DFT results

Formula	System	Theory	Remark	Result
monoclinic hafnium oxide	S–Y complex (S_O–Y_Hf), charge 0, spin 1/2, on the O site with 3 Hf at a mean 2.08 Å, about C1 symmetry, nucleus: O with 3 Hf at 2.06 to 2.24 Å and 1 S at 2.35 Å, 2.35 Å from the atom with the most spin	DD-PBE0 on HSE06 geometries	this charge is never the stable one	¹⁷O isotropic hyperfine coupling constant -52.3 MHz; axial component of the ¹⁷O hyperfine tensor, (A∥ − A_iso)/2 -46.6 MHz; C_Q(¹⁷O) -3.15 MHz; ∫(ρ↑ − ρ↓) dV over the atom's Voronoi cell 0.277 electrons
baddeleyite (zirconia)	In substituting for Zr, charge 0, spin 1/2, about C1 symmetry, nucleus: O with 3 Zr at 2.10 to 2.17 Å and 1 O at 2.33 Å, 2.33 Å from the atom with the most spin	r2SCAN on HSE06 geometries	a lower, rearranged state exists; in a test radical the isotropic part was over 25% off the all-electron value	¹⁷O isotropic hyperfine coupling constant -58.1 MHz; axial component of the ¹⁷O hyperfine tensor, (A∥ − A_iso)/2 -47.7 MHz